Crystal  Symmetry  System  Functional  Remark  Result
TaTiS3Te  No. 156  -  DFT-PBEsol  -  DOS within ~0.2 eV of E_F 0.794 states/eV per atom
WSiC2  No. 186  -  AM05+SOC  -  DOS within ~0.2 eV of E_F 0.451 states/eV per atom
MnFeCoNi  No. 25  -  DFT-r2SCAN  -  DOS within ~0.2 eV of E_F 0.732 states/eV per atom; ⟨v_F⟩ 3.328 10⁵ m/s; spin polarisation of the electronic states near the Fermi level -49.68 %; maximum atom-resolved spin moment 3.250 μ_B
Mn2Co3Ni3  No. 25  [100], [001] shear strain component = +2.25%  DFT-PBEsol  -  DOS within ~0.2 eV of E_F 1.432 states/eV per atom; spin polarisation of the electronic states near the Fermi level 46.78 %; maximum atom-resolved spin moment 2.432 μ_B; energy relative to the unstrained structure 2.904 meV atom⁻¹; stress in shear 3.973 GPa
PdNiSn8  No. 21  -  DFT-PBE  -  DOS within ~0.2 eV of E_F 0.364 states/eV per atom
Au3Al  No. 221  constrained to the Au3Mg lattice  DFT-PBEsol  -  DOS within ~0.2 eV of E_F 0.328 states/eV per atom; ⟨v_F⟩ 10.79 10⁵ m/s; shear modulus (VRH average) 21.09 GPa; VRH Young's modulus 60.22 GPa; elastic stiffness constant C11 158.7 GPa; elastic stiffness constant C12 128.9 GPa
TiNbSi2  No. 71  uniaxially strained by -1.2% along [010]  DFT-PBEsol  -  DOS within ~0.2 eV of E_F 0.513 states/eV per atom; ⟨v_F⟩ 5.164 10⁵ m/s; energy relative to the unstrained structure 1.195 meV atom⁻¹; longitudinal stress in uniaxial tension (+) or compression (−) -1.834 GPa
YRu3Si2  P6/mmm  +3% biaxial strain in the (10-10) plane, other dimensions held  DFT-PBEsol  doubtful  DOS within ~0.2 eV of E_F 0.888 states/eV per atom